Simulation summary

With r2SCAN meta-GGA, we obtain for Li2Sn5 in P4/mbm a mean Bader basin volume (Li) of 3.9 Å³ and a mean Bader basin volume (Sn) of 31.3 Å³.
With r2SCAN+rVV10, we obtain for monoclinic C5H6O2S3Se in P21/c, no. 14 a mean Bader basin volume (C) of 9.0 Å³, a mean Bader basin volume (H) of 5.8 Å³, a mean Bader basin volume (O) of 17.9 Å³, a mean Bader basin volume (Se) of 34.0 Å³ and a mean Bader basin volume (S) of 17.9 Å³.
With r2SCAN meta-GGA, we obtain for monoclinic Ca2YScSe4 in P2/m, no. 10 a mean Bader basin volume (Ca) of 13.6 Å³, a mean Bader basin volume (Y) of 15.8 Å³, a mean Bader basin volume (Sc) of 12.3 Å³ and a mean Bader basin volume (Se) of 33.8 Å³.
With r2SCAN+rVV10, we obtain for tetragonal TlPa2S5 in I4/mcm, no. 140 a mean Bader basin volume (Tl) of 27.8 Å³, a mean Bader basin volume (Pa) of 18.3 Å³ and a mean Bader basin volume (S) of 25.5 Å³.
With r2SCAN+rVV10, we obtain for monoclinic AuIn6Bi2 in P2/m, no. 10 a mean Bader basin volume (Au) of 25.7 Å³, a mean Bader basin volume (In) of 26.0 Å³ and a mean Bader basin volume (Bi) of 37.6 Å³.
With r2SCAN meta-GGA, we obtain for ScNb2C3 in Pnma a mean Bader basin volume (Sc) of 8.5 Å³, a mean Bader basin volume (Nb) of 11.1 Å³ and a mean Bader basin volume (C) of 12.8 Å³.
With r2SCAN+rVV10, we obtain for rhombohedral Sr2PdIn in R3m, no. 160 a mean Bader basin volume (Sr) of 35.0 Å³, a mean Bader basin volume (Pd) of 35.5 Å³ and a mean Bader basin volume (In) of 40.6 Å³.
Calculations on orthorhombic BaHfS3 in Pnma, no. 62 with r2SCAN meta-GGA yield a mean Bader basin volume (Ba) of 25.2 Å³, a mean Bader basin volume (Hf) of 12.4 Å³ and a mean Bader basin volume (S) of 28.2 Å³.
Calculations on triclinic NiNb2O6 in P1, no. 1 with r2SCAN+U yield a mean Bader basin volume (Ni) of 8.9 Å³, a mean Bader basin volume (Nb) of 9.1 Å³ and a mean Bader basin volume (O) of 12.5 Å³.
Calculations on monoclinic La2Ir2Si in C2/c, no. 15 with r2SCAN meta-GGA yield a mean Bader basin volume (La) of 21.5 Å³, a mean Bader basin volume (Ir) of 24.3 Å³ and a mean Bader basin volume (Si) of 17.1 Å³.
Calculations on rhombohedral KSrBr3 in R-3, no. 148 with r2SCAN+rVV10 yield a mean Bader basin volume (K) of 22.2 Å³, a mean Bader basin volume (Sr) of 19.8 Å³ and a mean Bader basin volume (Br) of 46.7 Å³.
Calculations on monoclinic UTiCl6 in C2/m, no. 12 with r2SCAN+U+rVV10 yield a mean Bader basin volume (U) of 19.6 Å³, a mean Bader basin volume (Ti) of 10.8 Å³ and a mean Bader basin volume (Cl) of 30.2 Å³.
With r2SCAN meta-GGA, we obtain for cubic ZrCo4Zn in F-43m, no. 216 a mean Bader basin volume (Zr) of 13.1 Å³, a mean Bader basin volume (Co) of 12.9 Å³ and a mean Bader basin volume (Zn) of 13.3 Å³.
With r2SCAN meta-GGA, we obtain for tetragonal Sr2Pt3ZnAl4 in P-4m2, no. 115 a mean Bader basin volume (Sr) of 17.9 Å³, a mean Bader basin volume (Pt) of 35.1 Å³, a mean Bader basin volume (Zn) of 20.8 Å³ and a mean Bader basin volume (Al) of 9.3 Å³.
With r2SCAN+U+rVV10, we obtain for monoclinic CaMn5I12 in C2/m, no. 12 a mean Bader basin volume (Ca) of 14.0 Å³, a mean Bader basin volume (Mn) of 13.7 Å³ and a mean Bader basin volume (I) of 45.5 Å³.
Calculations on tetragonal Sr2FeSnO6 in P4/mmm, no. 123 with r2SCAN+U yield a mean Bader basin volume (Sr) of 16.0 Å³, a mean Bader basin volume (Fe) of 6.8 Å³, a mean Bader basin volume (Sn) of 9.0 Å³ and a mean Bader basin volume (O) of 12.8 Å³.